With AFQMC on cohesion (with the RPA's size correction), we obtain for AuInSe2 (space group I-42m, no. 121) an atomisation energy per atom calculated with AFQMC of 3.244 eV per atom and a correlation fraction of the cohesive energy (E_coh^corr/E_coh) of 49 %.
With AFQMC on cohesion (with the RPA's size correction), we obtain for Sr3Al2O6 (space group I4/mmm, no. 139) an atomisation energy per atom calculated with AFQMC of 5.784 eV per atom and a correlation fraction of the cohesive energy (E_coh^corr/E_coh) of 32 %.
Calculations on CdSiP2 chalcopyrite with AFQMC on cohesion (with the RPA's size correction) yield an atomisation energy per atom calculated with AFQMC of 3.50 eV per atom and a correlation fraction of the cohesive energy (E_coh^corr/E_coh) of 48.8 %.
In the lab, BP (F-43m) shows a cohesive energy of 5.04 eV per atom (heats of formation). With AFQMC on cohesion (with the RPA's size correction), we obtain for cubic BP an atomisation energy per atom calculated with AFQMC of 5.26 eV per atom and a correlation fraction of the cohesive energy (E_coh^corr/E_coh) of 35.3 %.
Calculations on RaSrNBr (space group R-3m) with AFQMC on cohesion (with the RPA's size correction) yield an atomisation energy per atom calculated with AFQMC of 3.724 eV per atom and a correlation fraction of the cohesive energy (E_coh^corr/E_coh) of 47 %.
Calculations on Sn2SeS (space group Pmc21, no. 26) with AFQMC on cohesion (with the RPA's size correction) yield an atomisation energy per atom calculated with AFQMC of 3.631 eV per atom and a correlation fraction of the cohesive energy (E_coh^corr/E_coh) of 55 %.
With AFQMC on cohesion (with the RPA's size correction), we obtain for K2MgBr4 (space group Cmmm) an atomisation energy per atom calculated with AFQMC of 3.16 eV per atom and a correlation fraction of the cohesive energy (E_coh^corr/E_coh) of 25.9 %.
Calculations on NaIO3 (space group R3m, no. 160) with AFQMC on cohesion (with the RPA's size correction) yield an atomisation energy per atom calculated with AFQMC of 3.03 eV per atom and a correlation fraction of the cohesive energy (E_coh^corr/E_coh) of 70 %.
With AFQMC on cohesion (with the RPA's size correction), we obtain for NaGeN (space group P63mc, no. 186) an atomisation energy per atom calculated with AFQMC of 3.554 eV per atom and a correlation fraction of the cohesive energy (E_coh^corr/E_coh) of 55 %.
Calculations on MgCdO2 (space group R-3m, no. 166) with AFQMC on cohesion (with the RPA's size correction) yield an atomisation energy per atom calculated with AFQMC of 4.126 eV per atom and a correlation fraction of the cohesive energy (E_coh^corr/E_coh) of 40 %.
With AFQMC on cohesion (with the RPA's size correction), we obtain for Zr3GeO8 (space group I-42m, no. 121) an atomisation energy per atom calculated with AFQMC of 7.017 eV per atom and a correlation fraction of the cohesive energy (E_coh^corr/E_coh) of 33 %.
Calculations on Sr3GeN3 (space group R-3, no. 148) with AFQMC on cohesion (with the RPA's size correction) yield an atomisation energy per atom calculated with AFQMC of 4.14 eV per atom and a correlation fraction of the cohesive energy (E_coh^corr/E_coh) of 52 %.
With AFQMC on cohesion (with the RPA's size correction), we obtain for Be2Si2AsP3 (space group C2, no. 5) an atomisation energy per atom calculated with AFQMC of 4.19 eV per atom and a correlation fraction of the cohesive energy (E_coh^corr/E_coh) of 40 %.
Calculations on double perovskite Ba2CaTeO6 with AFQMC on cohesion (with the RPA's size correction) yield an atomisation energy per atom calculated with AFQMC of 5.13 eV per atom and a correlation fraction of the cohesive energy (E_coh^corr/E_coh) of 43 %.
With AFQMC on cohesion (with the RPA's size correction), we obtain for Ra2HBr2F (space group P4/nmm, no. 129) an atomisation energy per atom calculated with AFQMC of 3.99 eV per atom and a correlation fraction of the cohesive energy (E_coh^corr/E_coh) of 25 %.
Calculations on elpasolite Rb2KGaF6 with AFQMC on cohesion (with the RPA's size correction) yield an atomisation energy per atom calculated with AFQMC of 4.116 eV per atom and a correlation fraction of the cohesive energy (E_coh^corr/E_coh) of 29 %.